rev-vdW-DF2//r2SCAN+rVV10 gives the reaction Ga-O-H* + ZnEt2 → Ga-O-ZnEt* + C2H6 (next cycle's ligand exchange; following O-H* + GaMe3 → O-GaMe2* + CH4 and then O-GaMe2* + H2O → O-GaMe(OH)* + CH4 and then O-GaMe(OH)* + H2O → O-Ga(OH)2* + CH4; the grafted Ga is bonded to one O and one OH of the surface) on α-cristobalite SiO2(101) with a single-silanol density of 4.9 nm⁻² (slab area 1.63 nm² per cell) (remark: r2SCAN+rVV10 missed its lab check on barriers; the starting surface has a lower form) an activation energy from the adsorbed state of 0.84 eV, a transition-state energy relative to the separated reactants of 0.26 eV, a ΔE‡_rev (adsorbed products → TS) of 1.77 eV and an overall barrier for reaction and desorption, taken as the largest uphill energy difference from any earlier to any later state of 0.84 eV.